With r²SCAN, we obtain for Zn2Ga3RhO8 (R-3m) an energy of formation of -1.81 eV per atom.